mBEEF predicts that the V2HfB6(10-10) surface in P6/mmm, #191 (4.6-Å-thick slab) has a WF of 5.5 eV. HSE06 predicts that a Cu_Pd center in Bi2PdRuHf2 in Fdd2, #43 (1 out of 4) has a calculated width of the largest electronic gap close to EF of 0.559 eV and a calculated E_gap (HOMO-LUMO) of 0.000 eV. r2SCAN gives a Se_i^× center in Sc6BSe5 in C2/m, #12 (pure-element reservoirs, 36-atom supercell) a formation energy E_f of 2.2 eV. LDA gives Mo6VTa in P4/mmm, #123 a D(E) averaged from about 0.4 eV below to about 0.4 eV above EF of 0.543 states/eV per atom. r2SCAN predicts that Ga substituting for Si (next to 4 Si) in GeSi2 in P63/mmc (1 in 24) has a lattice parameter along the a axis of 3.876 angstrom, a c of 19.34 angstrom, a ⟨d⟩ from the doped site to its 4 NNs of 2.402 angstrom and a ΔV/V (per-atom volumes) of 0.226 %. PBEsol gives a P_Ru center in rutile RuO2 (P doping level: 6.25%) a D(E) averaged from about 0.4 eV below to about 0.4 eV above EF of 0.623 states/eV per atom. PET-OMat-S (machine-learned potential) predicts that Sn3Cu7Pd2 in Imm2, #44 has an E_form of -0.1 eV per atom. PBEsol predicts that a Ga_Zn center (site 1 of 2) in SnZn6Ag6 in C2/m, #12 (1 out of 12) has a substitution energy E_sub of 0.1 eV. r2SCAN predicts that a Cu_V center in normal spinel V2ZnO4 (1 out of 8) (remark: not the ground state; doubtful: it includes the strain energy of another functional's geometry) has a substitution energy E_sub of 3.9 eV. vdW-DF-C09 predicts that a Si_Sb center (next to 3 Al and 1 Ga) in ordered Ga0.625Al0.375Sb in Cmm2, #35 (1 out of 16) (remark: doubtful: it includes the strain energy of another functional's geometry) has a substitution energy E_sub of 0.9 eV. PET-OMat-S (machine-learned potential) predicts that Pd2LaGeSb in P4/nmm, #129 has a c44 of 32.15 GPa, a νH of 0.360, a speed of sound (longitudinal, polycrystalline) of 4.025 km/s, a vt (polycrystal) of 1.880 km/s and a Debye temperature from elastic constants of 226.8 K. r²SCAN+D3(BJ) predicts that Sc5As4Se in Immm, #71 has a D(E) averaged from about 0.4 eV below to about 0.4 eV above EF of 0.217 states/eV per atom. r2SCAN predicts that PtCaAs in P-6m2, #187 has a lattice parameter along the a axis of 4.226 angstrom and a c of 4.148 angstrom. HSEsol predicts that a Cr_Nb center (site 1 of 2) in MoNb2ZrS8 in P3m1, #156 (1 out of 6) has a total spin moment ms of the cell of 4.872 μ_B and a maximum local spin moment of 2.719 μ_B. r²SCAN-L gives a Cd_Ag center in In5AgY in P4/mmm, #123 (1 out of 4) a D(E) averaged from about 0.4 eV below to about 0.4 eV above EF of 0.400 states/eV per atom. PBEsol gives UCs2I4Br2 in I4/mmm, #139 an atomic volume of 43 A^3/atom. optB88-vdW gives CdAl7In6Mg2Sr4 in C2, #5 (close dopant pair) a D(E) averaged from about 0.4 eV below to about 0.4 eV above EF of 0.281 states/eV per atom. HSEsol predicts that a Cl_Te center in AlZnCu2Te4 in I-42m, #121 (1 out of 16) has a D(E) averaged from about 0.4 eV below to about 0.4 eV above EF of 0.312 states/eV per atom. SCAN gives a V_N^× center (next to 6 Hf) in Hf3MgN4 in Pm-3m, #221 (32-atom supercell) a D(E) averaged from about 0.4 eV below to about 0.4 eV above EF of 0.182 states/eV per atom. HSE12s gives a Ge_Al center in AlPd2Nb in P4/mmm, #123 (1 out of 8) (remark: doubtful: the average over energy may be far from the value at the Fermi level itself, and can even change the other way) a D(E) averaged from about 0.4 eV below to about 0.4 eV above EF of 0.508 states/eV per atom. MS0 predicts that the AlAg2Pd2(110) surface in I4/mmm, #139 (6.1-Å-thick slab) (remark: doubtful: it includes the strain energy of another functional's geometry) has a surface energy per unit area of 1.3 J m-2. rev-vdW-DF2 gives As2S2O in C2, #5 a maximum phonon frequency at Γ (simulation cell) of 537.8 cm^-1. MS1 predicts that a W_i^× center in WNbS2Se2 in P3m1, #156 (pure-element reservoirs, 48-atom supercell) (remark: doubtful: it includes the strain energy of another functional's geometry) has a formation energy E_f of 5.8 eV. r2SCAN gives a (110)-oriented film of BiMnO4 (film thickness ~8 Å, plane indexed on the ordered lattice) a WF of 6.1 eV.